Simulation summary

MACE-MPA-0 (machine-learned potential) gives Ge₅Si₂C (#156) (+1.5% [112̄0] uniaxial strain) an average volume per atom of 20.0 Å^3/atom.
RPBE predicts that rock salt hafnium(IV) carbide (+1% equibiaxial strain in (001)) (remark: without LO-TO splitting) has a top zone-centre optical mode of 433 1/cm.